DFT results

rVV10 gives C₆H₆Se₄ (space group P2₁) (remark: doubtful) a hole mass (harmonic mean over directions) of 1.530 m_e.

r²SCAN+D4 predicts that C14H10In2Cl4O4 (space group P-1) (remark: doubtful) has a hole mass (harmonic mean over directions) of 4.751 m_e.